Calculated properties

GW (G0W0@r2SCAN) predicts that Pb2Sb2O7 in Ima2 has a calculated least direct gap of 3.78 eV, a quasiparticle weight at valence top of 0.77, a quasiparticle weight at conduction bottom of 0.81, a calculated band gap with spin-orbit coupling of 3.62 eV and a calculated least direct gap with spin-orbit coupling of 3.78 eV.
r2SCAN meta-GGA predicts that ZrFeP in P4/nmm has an absorption of a small sphere in water (400 to 700 nm) of 15 μm²/μm³ and an absorption of a small sphere in water (700 to 1350 nm) of 4.2 μm²/μm³.
r2SCAN meta-GGA gives K3NpZr2S6 in C2/m a states at the Fermi level per eV per atom of its element (Np 6d) of 0.36, a states at the Fermi level per eV per atom of its element (Np 5f) of 0.099, a states at the Fermi level per eV per atom of its element (Zr 4d) of 0.69 and a states at the Fermi level per eV per atom of its element (S 3p) of 0.046.
r2SCAN meta-GGA predicts that RbBa2IO6 in R-3 has a distance to the next valence band of 0.15 eV.
r2SCAN+rVV10 predicts that Lu(NH3)Cl3 in P-1 has a formation energy of -1.6 eV/atom.
r2SCAN shifted to the HSE06 gap gives CaEu(OH)2Br2 in P3m1 a refractive index at 589 nm (across c) of 1.84 and a refractive index at 589 nm (along c) of 1.81.
r2SCAN meta-GGA gives Sc2Zr4Sn3C3 in C2/c a formation energy of -0.9 eV/atom.
r2SCAN+U gives ZnTiW(PO4)3 in R3c an elastic constant (C11) of 205 GPa, an elastic constant (C12) of 129 GPa, an elastic constant (C13) of 105 GPa, an elastic constant (C33) of 162 GPa, an elastic constant (C44) of 36.0 GPa and an elastic constant (C14) of 0.5 GPa.
r2SCAN meta-GGA gives CsBiF4 in Cmcm a distance to the next valence band of 1.48 eV.
r2SCAN+U shifted to the HSE06 gap gives Ca3Mn2O6 in I4/mmm a refractive index at long wavelengths of 2.05, an electronic permittivity of 4.19, a refractive index at 589 nm of 2.11, a birefringence at long wavelengths of 0.083, a birefringence at 589 nm of 0.094 and a Abbe number of 20.
r2SCAN meta-GGA predicts that Ca2Pt3AgZn4 in P-4m2 has an interband ε2 (0.5 eV) of 82, an interband ε2 (0.75 eV) of 75, an interband ε2 (1 eV) of 41, an interband ε2 (1.25 eV) of 25, an interband ε2 (1.5 eV) of 21 and an interband ε2 (2 eV) of 16.
r2SCAN meta-GGA predicts that TiRh8Sn2 in Immm has a colour CIELAB (L*) of 84, a colour CIELAB (a*) of 2, a colour CIELAB (b*) of -1 and a colour CIELAB (C*) of 2.
r2SCAN meta-GGA predicts that Sr2HfIrO6 in Fm-3m has a mean Bader charge (Sr) of 1.64 e, a mean Bader charge (Hf) of 2.63 e, a mean Bader charge (Ir) of 1.82 e and a mean Bader charge (O) of -1.29 e.
r2SCAN+U predicts that NiMn2O4 (nickel manganite) in P1 has an energy above hull of 28 meV/atom and a density of 5.18 g/cm³.
r2SCAN+rVV10 shifted to the HSE06 gap predicts that YHCl2 in P6_3/mmc has a refractive index at long wavelengths of 1.95, an electronic permittivity of 3.79, a refractive index at 589 nm of 1.99, a birefringence at long wavelengths of 0.114, a birefringence at 589 nm of 0.129 and a Abbe number of 32.
r2SCAN+rVV10 gives BaAg2PbCl6 in R3 a hole mass (in the ab plane) of 1.5 m_e and a hole mass (along c) of 1.3 m_e.
r2SCAN meta-GGA predicts that HfNiPtCu in I-4m2 has a formation energy of -0.6 eV/atom.
r2SCAN meta-GGA gives TmPtGa in Pnma an electrons per atom (filled shells, Ga 4p) of 2.3 and a band centre from the Fermi level (filled shells, Ga 4p) of -3.11 eV.
r2SCAN meta-GGA gives Ca5CdO6 in C2/m a nearest neighbours (Ca–O) of 2.37 Å and a nearest neighbours (Cd–O) of 2.41 Å.
r2SCAN meta-GGA predicts that Ni2RhSi4 in R-3m (remark: metallic, and in good metals electrons carry most of the heat) has a bulk over shear modulus of 2.49, a longitudinal sound speed of 6.81 km/s, a transverse sound speed of 3.49 km/s, a mean sound speed of 3.91 km/s, a Debye temperature of 490 K and a minimum lattice thermal conductivity of 1.4 W/(m K).
r2SCAN meta-GGA gives Ba6La2Ga4O15 in Cc a formation energy of -2.8 eV/atom.
r2SCAN meta-GGA predicts that ordered Hf0.5Zr0.5Ge in R-3m has a permittivity at 633 nm (ε1) of 6.0 and a permittivity at 633 nm (ε2) of 21.
r2SCAN meta-GGA predicts that La4Mg3Ni2 in P2/m has a field gradient Vzz (Ni) of 5.63 ×10²¹ V/m², a field gradient's asymmetry (Ni) of 0.81, a quadrupole coupling size (Ni) of 22.1 MHz and a highest NQR line (Ni) of 12.2 MHz.
r2SCAN meta-GGA predicts that Mg5Pd in Cmmm has a calculated band gap of 0.0 eV.
r2SCAN+rVV10 gives Sr8NiCu2 in C2/m a volume of 42 Å³/atom.
r2SCAN meta-GGA predicts that VFe4Ga3 in Fmmm has a states at the Fermi level per eV per atom of its element (V 3d) of 0.42, a states at the Fermi level per eV per atom of its element (Fe 3d) of 0.54, a states at the Fermi level per eV per atom of its element (Ga 4s) of 0.013 and a states at the Fermi level per eV per atom of its element (Ga 4p) of 0.11.
r2SCAN+rVV10 gives NaLi2PuBi2 in P-3m1 a mean Bader charge (Na) of 0.78 e, a mean Bader charge (Li) of 0.86 e, a mean Bader charge (Pu) of 1.38 e and a mean Bader charge (Bi) of -1.94 e.
r2SCAN meta-GGA gives CaHf(PO4)2 in C2/m a formation energy of -3.0 eV/atom.
r2SCAN meta-GGA gives B33 TiNi in Cmcm an interband ε2 (0.5 eV) of 60, an interband ε2 (0.75 eV) of 58, an interband ε2 (1 eV) of 49, an interband ε2 (1.25 eV) of 39, an interband ε2 (1.5 eV) of 26 and an interband ε2 (2 eV) of 21.
r2SCAN meta-GGA predicts that Sr3Au6Ge2Si in P-3m1 has a nearest neighbours (Au–Si) of 2.44 Å, a nearest neighbours (Au–Ge) of 2.53 Å, a nearest neighbours (Sr–Ge) of 3.19 Å and a nearest neighbours (Sr–Au) of 3.31 Å.
r2SCAN meta-GGA predicts that Pd8Au in I4/mmm has a net magnetic moment of 0.3 μB/atom.
r2SCAN meta-GGA predicts that PdPt2 in I4/mmm has a resistivity times mean free path along worst axis of 4.97 ×10⁻¹⁶ Ω m² and a spin polarisation of current of -8 %.